First-principles data

According to HSE06, Zn in an interstitial position ($\mathrm{Zn_{i}}$) in hexagonal La$_{2}$O$_{3}$ in P$\bar{3}$m1 has a nearest-neighbour Zn–O distance, charge state -1 of 2.26 Å and a nearest-neighbour Zn–O distance, charge state -4 of 2.03 Å.